Calculated properties

| Crystal | Case | Theory | Remark | Areal number density of film O to electrode Mo contacts [per nm²] | Minimum distance between O in the film and Mo in the electrode [angstrom] | Average O(film)–Mo(electrode) contact distance [angstrom] | Areal number density of film F to electrode Mo contacts [per nm²] | Minimum distance between F in the film and Mo in the electrode [angstrom] | Average F(film)–Mo(electrode) contact distance [angstrom] |
|---|---|---|---|---|---|---|---|---|---|
| shorted FeCAP made of (001)-oriented Pca21 Hf0.5Zr0.5O2 and Mo(110) electrodes | 8 cation planes thick, ordered alloy, bcc Mo strained to fit the film, abrupt single-domain model, polarization counted from cubic fluorite, with 1/2 O removed and 1/2 F added for each outermost cation at its top interface, polarized away from the top interface, at the interface that the polarization points away from | r2SCAN+rVV10 | not checked against measurements | 8.8 | 2.11 | 2.22 | 5.0 | 2.18 | 2.25 |